Computed values

interstitial oxygen near the interface between amorphous Al₂O₃ and the underlying amorphous SiO₂, amorphous Al₂O₃ layer, 0.9 Å away from interface 2, bonded to 4 aluminum atom(s) when the charge is +2 and 4 when it is -2 by TASK (remark: one site in one model; one charge is only metastable; the glass itself may hold the carrier; the defect moves or rebonds away from this site; an unsure charge correction; the same calculation in HSE06 missed its lab check) => transition level above valence band of amorphous Al2O3 (+2/0) -0.80 eV